DFT results

AMSET without the carriers' screening of phonons (r2SCAN's bands fitted to HSE06's, with spin-orbit coupling) predicts that PdSiSe (Pca21) (temperature: 900, bands: hse06, carriers: holes, doping: 19) has a ratio of POP to total scattering rate for holes in the pristine crystal at T = 900 K of 76 %, a Fröhlich scattering rate for holes in the pristine material at 900 K of 40.1 per ps, an AMSET electrical conductivity at 900 K for a hole concentration of 10¹⁹ cm⁻³ of 165 S/cm and an AMSET-predicted Seebeck coefficient α at nh = 10¹⁹ cm⁻³ and T = 900 K of 104 μV/K.
AMSET without the carriers' screening of phonons (r2SCAN's bands fitted to HSE06's, with spin-orbit coupling) predicts that Ba4In2Te2Se5 (P4/mbm) has a ratio of POP to total scattering rate for holes in the pristine crystal at T = 900 K of 98 %, a ratio of the maximum p-type power factor along the best axis to the worst-axis power factor at the same carrier concentration (AMSET, 900 K) of 3.6, a p-type PF_max (AMSET, best axis, 900 K) of 3.1 μW/(cm K²), an AMSET electrical conductivity at 900 K for a hole concentration of 10¹⁹ cm⁻³ of 2 S/cm and an AMSET carrier mobility at a p-type doping level of 10¹⁹ cm⁻³ and T = 900 K of 1 cm²/Vs.
AMSET without the carriers' screening of phonons (r2SCAN's bands fitted to HSE06's, with spin-orbit coupling) gives AgCuInGaTe4 (I-4) (temperature: 900, bands: hse06, carriers: holes, doping: 19) a ratio of POP to total scattering rate for holes in the pristine crystal at T = 900 K of 87 %, a Fröhlich scattering rate for holes in the pristine material at 900 K of 65.2 per ps, an AMSET electrical conductivity at 900 K for a hole concentration of 10¹⁹ cm⁻³ of 61 S/cm and an AMSET-predicted Seebeck coefficient α at nh = 10¹⁹ cm⁻³ and T = 900 K of 406 μV/K.
AMSET without the carriers' screening of phonons (r2SCAN's bands fitted to HSE06's, with spin-orbit coupling) predicts that SnGeSeS (Pmc21) (temperature: 900, bands: hse06, carriers: holes, doping: 19) has a ratio of POP to total scattering rate for holes in the pristine crystal at T = 900 K of 85 %, a Fröhlich scattering rate for holes in the pristine material at 900 K of 264.6 per ps, an AMSET electrical conductivity at 900 K for a hole concentration of 10¹⁹ cm⁻³ of 9 S/cm and an AMSET-predicted Seebeck coefficient α at nh = 10¹⁹ cm⁻³ and T = 900 K of 518 μV/K.